DFT results

When Ta3AsP2 (P-6m2) is calculated with revTPSS, the mean density of states in a window of roughly ±0.4 eV centred on E_F is 0.189 states/eV per atom.
We ran r²SCAN on a neutral native C interstitial in V5Al2C3 (#166) (40-atom supercell) and found that its mean density of states in a window of roughly ±0.4 eV centred on E_F is 0.511 states/eV per atom.
We ran GGA-PBEsol on TaNiAl2 (#123) and found that its formation energy from the elements is -0.46 eV per atom.
We ran HSE12s+SOC on a free-standing 2D crystal of TaMoSe4 (#8) (2 layers thick) (remark: doubtful: this k-mesh is coarse for a metal) and found that its ionisation energy is 5.57 eV.
When a thin film exposing the (001) face of NbGe (~10 Å thick, outermost Nb replaced by Ta) is calculated with HSE12s, the E_vac − E_F is 4.17 eV.
When Cd at the Sb position in TiPd5Sb (#123) (site fraction 1/4) is calculated with GGA-PBEsol, the mean density of states in a window of roughly ±0.4 eV centred on E_F is 0.482 states/eV per atom.
We ran HSE on YGa3Al2(11-20) surface (#164) (film thickness 11.3 Å) and found that its mean density of states in a window of roughly ±0.2 eV centred on E_F is 0.417 states/eV per atom.
We ran r²SCAN on O at the N position (next to 1 Ti and 5 Zr) in Zr3TiN4 (#139) (site fraction 1/16) and found that its unit-cell parameter a is 4.519 Å, its cell length c is 9.028 Å, its average nearest-neighbor distance at the 6-coordinate dopant site is 2.345 Å and its relative change in volume per atom is 0.173 %.
We ran r²SCAN on CdHg4SSe4(100) surface (#119) (film thickness 6.4 Å) and found that its EA is 4.53 eV.
When Ta substituting for W in Ba2MnWO6 (I4/mmm) (1 in 4) is calculated with HSE (remark: not the ground state; doubtful), the calculated largest energy gap near the Fermi level is 1.518 eV.
When Ga at the Sb position in Sc4Ge2Sb (#122) (site fraction 1/4) is calculated with r²SCAN, the unit-cell parameter a is 8.415 Å, the cell length c is 8.305 Å, the average nearest-neighbor distance at the 8-coordinate dopant site is 2.881 Å and the relative change in volume per atom is -1.022 %.
When Rh substituting for Ir in Mn4IrCoSi2 (P-4m2) (1 in 4) is calculated with GGA-PBEsol, the mean density of states in a window of roughly ±0.4 eV centred on E_F is 0.649 states/eV per atom, the spin polarisation near the Fermi level is 73.67 %, the total spin magnetic moment of the cell is 24 Bohr magnetons and the largest single-site spin moment (m_max) is 2.651 Bohr magnetons.
When a neutral Pd vacancy defect (next to 1 In, 7 Pd and 3 Sn) in Pd8InSn2 (#71) (supercell size: 33 atoms, reference: pure elements) is calculated with HSE (remark: doubtful: it includes the strain energy of another functional's geometry), the formation energy is 1.49 eV.
We ran HSE on Ba2LaTaO6 (#148) and found that its calculated largest energy gap near the Fermi level is 5.164 eV and its calculated ε(lowest unoccupied) − ε(highest occupied) is 5.164 eV.
We ran r²SCAN on Tl at the Ga position in Ba5Ga2Al3Sn (#187) (site fraction 1/6) and found that its mean density of states in a window of roughly ±0.4 eV centred on E_F is 0.416 states/eV per atom.
When TbMn2Si2 (#139) is calculated with PBEsol+DMFT (remark: not the ground state), the maximum dynamically screened moment of a d shell in the paramagnetic state is 1.805 Bohr magnetons and the largest instantaneous d-shell moment m_inst is 2.533 Bohr magnetons.
We ran vdW-DF on Re at the Mo position in VMoC (#156) (dopant: Re, 25%) and found that its mean density of states in a window of roughly ±0.4 eV centred on E_F is 0.506 states/eV per atom.
When CuBiSF2(110) surface (#63) (film thickness 7.3 Å) is calculated with AM05, the calculated energy band gap is 2.36 eV.
We ran r²SCAN on a neutral Nb vacancy in RuNbO4 (R-3m) (24-atom cell, from the pure elements) and found that its formation energy is 4.43 eV.
We ran rev-vdW-DF2 on a (11-20) film of TiAuAl (about 11 Å thick, with Sn for the outermost Al) and found that its calculated energy band gap is 0.00 eV.
When V2W (#194) is calculated with r2SCAN+SOC, the calculated energy band gap is 0.00 eV.
When BaRh2SnAs (#107) is calculated with optB88-vdW, the mean density of states in a window of roughly ±0.4 eV centred on E_F is 0.498 states/eV per atom.
When P at the Se position in CuAl2Se4 (#111) (site fraction 1/16) is calculated with LDA (remark: doubtful: a reported test of magnetic order or of stability may not show what is said of it), the ΔE_sub is 1.31 eV.
We ran r2SCAN+SOC on La2ScRh4Si3 (#21) and found that its mean density of states in a window of roughly ±0.4 eV centred on E_F is 0.558 states/eV per atom.